Computed values

[PBEsol] LaAlPAs in Cm, No. 8: volume = 25.3 Å³/atom
[r2SCAN+rVV10] PbGe3Se6 in Pm, +4.5% shear strain between [100] and [010]: mean distance to the nearest neighbour = 2.560 Å, shortest distance from Se to its first shell of neighbours = 2.454 Å, longest distance from Se to its first shell of neighbours = 3.541 Å
[HSE12s] LaAu4In2 in I4/mmm, No. 139: density of states within about 0.2 eV of the Fermi level = 0.287 states/eV per atom
[HSE06] ZnTe in P6_422, No. 181, 2 GPa: lattice constant a = 4.258 Å, lattice constant c = 9.632 Å, density = 6.357 g/cm³, mean distance to the nearest neighbour = 2.666 Å, shortest distance from Zn to its first shell of neighbours = 2.666 Å, longest distance from Zn to its first shell of neighbours = 2.666 Å; vs measured: ZnTe (F-43m) at ambient pressure: density 5.64 g/cm³ (300 K)
[HSE06] KIrO2 in P-3m1, No. 164: elastic constant C33 = 247.4 GPa, elastic constant C44 = 24.35 GPa, Poisson's ratio (Hill average) = 0.307, longitudinal speed of sound in a polycrystal = 4.928 km/s, transverse speed of sound in a polycrystal = 2.598 km/s, elastic Debye temperature = 365.4 K
[r2SCAN+SOC] V5W3Pd4 in I4mm, No. 107, 67% unlike-species pairs, I4mm ordering: density of states within about 0.4 eV of the Fermi level = 0.760 states/eV per atom
[PBEsol+DMFT] Mg8TiSi3O16 in Pm, No. 6: theoretical band gap = 5.94 eV
[TASK] LiSb3O8 in P2_1/c, No. 14 (remark: doubtful): hole mass (harmonic mean over directions) = 6.330 m_e